According to DD-PBE0, H interstitial in amorphous InGaZnO4 (cooling rate 270 K/ps) (Fermi level at the conduction band minimum, against ½H2) (remark: a learned potential made the glass; the activation energy is too high, to judge by measurements) has a SD over samples of E_f,min + E_m,LR, q = +1 of 0.14 eV.